DFT results

| formula | space group | case | method | remark | calculated band gap [eV] | observed |
|---|---|---|---|---|---|---|
| Cd3In3P3Se2S | Cm | at 1 GPa | DFT-HSE06 | - | 1.50 | - |
| BaSrNb2O6 | Fm-3m | at 5 GPa | PBEsol+DMFT | - | 0.00 | - |
| 10H-carborundum | P3m1 | -0.5% strain applied along the [0001] axis | PBE0-1/3 | - | 4.23 | unstrained SiC (4H, P63mc): band gap = 3.26 eV (indirect) |
| LiSbSe2 | R-3m | - | DFT-HSE06 | - | 1.09 | - |
| Al3P2Sb | I-4m2 | (001) plane strained biaxially by -1% | DFT (LDA) | - | 0.80 | - |
| K3Lu3SeS5 | P31m | - | DFT-PBEsol | - | 2.13 | - |
| aluminium | Fm-3m | -3.6% strain applied along the [111] axis | LAK | - | 0.00 | unstrained Al (Fm-3m): band gap = 0 eV (a metal, no gap) |
| PdAu2Zn | I-4m2 | keeping the NiAu2Zn lattice | DFT-PBEsol | - | 0.00 | - |
| VAu4 | I4/m | - | LDA (VWN) | not the ground state | 0.00 | - |
| Ca2LaTaO6 | R-3 | at 10 GPa | DFT-PBEsol | - | 3.77 | - |
| Au4Ag3 | I4/mmm | - | HISS | - | 0.00 | - |
| MgPt4AgSb | P4/mmm | - | HSE12+SOC | - | 0.00 | - |
| CaRu3B2 | P6/mmm | keeping the CaCo3B2 lattice | DFT-PBEsol | - | 0.00 | - |
| BeCu2SnTe4 | I-42m | - | DFT-HSE06 | doubtful | 0.48 | - |
| CSi3 | P-6m2 | +1.5% biaxial strain in the (0001) plane | SCAN+rVV10 | - | 0.00 | - |
| GaB2P3 | P3m1 | (0001) plane strained biaxially by +1.6% | WC | doubtful: the gap is so narrow that the bands may be crossed or inverted | 0.07 | - |